{"formula": "α-magnesium sesquicarbide", "case": "point defect Zn_C (2-fold site), 1 in 24", "xc": "HSE06", "substitution energy [eV]": 5.26}
{"formula": "CGa2Mo2", "sg": "#194", "case": "point defect Ni_Ga, 1 in 16", "xc": "PBEsol", "substitution energy [eV]": 1.48}